Simulation summary

Formula  Space group  System  Method  Result
Pb3HfZr2O9  P3m1  Bi substituting for Pb (site 3 of 3), 1 in 9  HSE  calculated widest DOS gap near the Fermi level EF 4.008 eV; calculated E_LUMO − E_HOMO 0.000 eV
GaAl3In2Se6  Cm, No. 8  -  HSE06+D3  mass per unit volume 4.365 g/cc; nearest-neighbor distance averaged over all atoms 2.465 Å; unit cell dimension a 17.29 Å; unit cell dimension b 3.830 Å; unit-cell parameter c 10.28 Å; ∠(a, c) of the conventional cell 107.4 °